Simulation summary

BiSnSbO₆ (P3̄1c), Mn substitutional on Sn (Mn_Sn), at the chemical potential limit most favorable to the defect | r2SCAN with HSE06 band edges (remark: further charges may be stable) | E_form at the VBM (q = +1) 0.45 eV | E_form at the VBM (q = 0) 0.04 eV
Hf3Ni2Au3 (P-62m) | r²SCAN | Vzz at the Au nucleus 29.2 ×10²¹ V/m² | Au quadrupolar asymmetry parameter ηQ 0.55 | magnitude of CQ(Au) 386 MHz | position of the highest-frequency peak in the gold NQR spectrum 203 MHz